CaMg2Pt2 [I4/mmm, tetragonal] was studied in DFT (r2SCAN), where its e-ph resistivity at room temperature (I ∥ ab) equals 13.65 μΩ·cm, its phonon contribution to the c-axis resistivity at room temperature equals 4.484 μΩ·cm, its EPC constant λ equals 0.229 and its average distance an electron travels between collisions at room temperature equals 18.13 nm. SrAu2CuSn [I-4m2] was studied in DFT (r2SCAN), where its computed energy band gap equals 0.00 eV. ordered Zn0.25Cd0.75Te [Amm2, orthorhombic] was studied in DFT (PBEsol), where its computed energy band gap equals 0.66 eV. CaLaPTe [R3m] was studied in DFT (PBEsol), where its volume equals 28.9 Å³ per atom. Li2ZnSnTe4 [I-42m, tetragonal] was studied in PBEsol+D3(BJ), where its computed energy band gap equals 0.52 eV. Within MACE-MPA-0 (machine-learned potential), Li3Nb3FeOs2Sn3 [Imm2, orthorhombic] is found to have a S-wave velocity of the polycrystalline material of 2.750 km s⁻¹ and a θD^el of 368.9 K. NiNbVO6 [P1] was studied in hybrid DFT (HSE06), where its computed energy band gap equals 3.59 eV. MgAlInSe4 [Imma, orthorhombic] was studied in DFT (PBEsol) (remark: doubtful), where its one-third of the trace of the high-frequency dielectric tensor equals 7.644 and its orientationally averaged refractive index in the long-wavelength limit equals 2.765. InGa3P2As2 [R3m, rhombohedral] was studied in DFT (r2SCAN) (remark: without LO-TO splitting), where its ω_max(Γ) equals 365 cm⁻¹. Within hybrid DFT (HSE06), BaV2O6 [Pbam] is found to have a lowest zone-centre optic mode frequency (negative when imaginary) of 58.97 cm⁻¹. HfMoGe2 [R-3m, rhombohedral] was studied in DFT (PBEsol), where its volume equals 17.7 Å³ per atom. Within hybrid DFT (HSE06), IrNiGeSi [Pmn21, orthorhombic] is found to have an electronic DOS in a window of about ±0.2 eV centered on the Fermi energy of 0.117 states/eV per atom. yavapaiite-type BaZrP2O8 was studied in CHGNet 0.3.0+D3(BJ) (machine-learned potential), where its volume equals 15.2 Å³ per atom. Within DFT (r2SCAN), Ta4Nb5 [P-3m1, trigonal] (at the lattice parameters of Ta4W5) is found to have an e-ph resistivity at room temperature (I ∥ ab) of 17.51 μΩ·cm, a phonon contribution to the c-axis resistivity at room temperature of 17.97 μΩ·cm, an EPC constant λ of 1.108 and an average distance an electron travels between collisions at room temperature of 2.955 nm. Within hybrid DFT (HSE06), Ni6Ge2Si [P-62m] (+2% biaxial strain in the (0001) plane, other dimensions held) is found to have a computed energy band gap of 0.00 eV. Within MACE-MPA-0 (machine-learned potential), Rh2Zn4GeSi [P-6m2, hexagonal] is found to have a bulk modulus of 130 GPa.